Computed values

DFT-r2SCAN run on PdPtAg₁₀ (C2/m) finished: mean interatomic distance between palladium and its 12 nearest neighbouring atoms = 2.867 Å, mean interatomic distance between platinum and its 12 nearest neighbouring atoms = 2.866 Å